{"compound": "Ag2Mg3S4", "space_group": "P-43m, no. 215", "method": "PBE+D3(BJ)", "lowest optical phonon at the zone centre (negative if imaginary) [cm⁻¹]": 56.79}
{"compound": "AlGaIn4N6", "space_group": "Cm, no. 8", "method": "GFN1-xTB (tight binding)", "lowest optical phonon at the zone centre (negative if imaginary) [cm⁻¹]": 65.27}
{"compound": "Ni5CoMn2", "space_group": "Pmmm, no. 47", "method": "PET-OMat-S (machine-learned potential)", "lowest optical phonon at the zone centre (negative if imaginary) [cm⁻¹]": 154.5}
{"compound": "copper tungsten sulfide (Cu2WS4)", "system": "2D sheet, biaxially strained in plane by +2%", "method": "PET-OMat-S (machine-learned potential)", "lowest optical phonon at the zone centre (negative if imaginary) [cm⁻¹]": 91.07}
{"compound": "fluorite-type CoSi2", "space_group": "Fm-3m", "system": "at 10 GPa", "method": "PET-OMat-S (machine-learned potential)", "lowest optical phonon at the zone centre (negative if imaginary) [cm⁻¹]": 341.7}
{"compound": "ordered NbSe0.5Te1.5", "space_group": "P3m1, no. 156", "method": "PBE+D3(BJ)", "lowest optical phonon at the zone centre (negative if imaginary) [cm⁻¹]": 22.32}
{"compound": "ordered Sn0.25Ge0.5Si0.25O2", "space_group": "Pmmm, no. 47", "method": "rigid-ion Morse (force field)", "lowest optical phonon at the zone centre (negative if imaginary) [cm⁻¹]": -160.0}
{"compound": "ordered Mg0.5Zn0.5O", "space_group": "R-3m, no. 166", "system": "ε = +1% along [11-20], all other strain components zero", "method": "rigid-ion Morse (force field)", "lowest optical phonon at the zone centre (negative if imaginary) [cm⁻¹]": 118.2}
{"compound": "ordered Ge0.5Sn0.5O2", "space_group": "Cmmm, no. 65", "method": "AM05", "lowest optical phonon at the zone centre (negative if imaginary) [cm⁻¹]": 47.07}
{"compound": "PtRh", "space_group": "R-3m, no. 166", "method": "PET-OMAD-S (machine-learned potential)", "lowest optical phonon at the zone centre (negative if imaginary) [cm⁻¹]": 129.5}
{"compound": "LaYAl2O6", "space_group": "P4/mmm", "system": "+0.8% uniaxial strain along [001]", "method": "GGA-PBEsol", "lowest optical phonon at the zone centre (negative if imaginary) [cm⁻¹]": -165.3}
{"compound": "BaMo2As2", "space_group": "I4/mmm", "method": "optB88-vdW", "lowest optical phonon at the zone centre (negative if imaginary) [cm⁻¹]": 84.90}
{"compound": "In4PAs3", "space_group": "Cmm2", "method": "GGA-PBE", "lowest optical phonon at the zone centre (negative if imaginary) [cm⁻¹]": 49.19}
{"compound": "RhIrO4", "space_group": "Cmmm", "system": "at 12 GPa", "method": "PET-OMAD-S (machine-learned potential)", "lowest optical phonon at the zone centre (negative if imaginary) [cm⁻¹]": 101.5}
{"compound": "NaLaZr2O6", "space_group": "Imm2", "system": "+3.6% biaxial strain in the (001) plane", "method": "GGA-PBEsol", "lowest optical phonon at the zone centre (negative if imaginary) [cm⁻¹]": -47.45}
{"compound": "NiIrW2", "space_group": "Pmmm, no. 47", "method": "SevenNet-l3i5 (machine-learned potential)", "remark": "doubtful: it relaxed to a cell whose proportions differ from the given one's by over 8%", "lowest optical phonon at the zone centre (negative if imaginary) [cm⁻¹]": 71.60}
{"compound": "zirconium silicate (ZrSiO4)", "space_group": "F-43m, no. 216", "system": "(110) in-plane biaxial strain of -0.5%", "method": "rigid-ion Morse (force field)", "lowest optical phonon at the zone centre (negative if imaginary) [cm⁻¹]": 57.72}
{"compound": "ordered Nb0.5Ta0.5Mo", "space_group": "P4/mmm, no. 123", "method": "PET-OMAD-S (machine-learned potential)", "lowest optical phonon at the zone centre (negative if imaginary) [cm⁻¹]": 110.6}
{"compound": "ZrTaN2", "space_group": "P-6m2", "system": "-2.25% uniaxial strain along [11-20], other dimensions held", "method": "PET-MAD-S 1.6 (machine-learned potential)", "lowest optical phonon at the zone centre (negative if imaginary) [cm⁻¹]": 158.8}
{"compound": "Bi2Ba", "space_group": "Cmcm, no. 63", "method": "PET-OMat-S (machine-learned potential)", "lowest optical phonon at the zone centre (negative if imaginary) [cm⁻¹]": -97.42}
{"compound": "ordered In0.5Al0.5N", "space_group": "P3m1, no. 156", "system": "under uniaxial strain of -3% in the [0001] direction", "method": "GGA-PBEsol", "lowest optical phonon at the zone centre (negative if imaginary) [cm⁻¹]": 144.9}
{"compound": "ordered KTa0.5Nb0.5O3", "space_group": "P4/mmm, no. 123", "system": "under uniaxial strain of -1.2% in the [001] direction", "method": "GGA-PBE", "lowest optical phonon at the zone centre (negative if imaginary) [cm⁻¹]": -223.7}
{"compound": "palladium sulfide (PdS)", "space_group": "P42/mmc, no. 131", "method": "r²SCAN", "lowest optical phonon at the zone centre (negative if imaginary) [cm⁻¹]": 108.7}
{"compound": "SnO2", "space_group": "I41/amd", "system": "on the lattice of TiO2", "method": "SevenNet-0+D3(BJ) (machine-learned potential)", "lowest optical phonon at the zone centre (negative if imaginary) [cm⁻¹]": 50.27}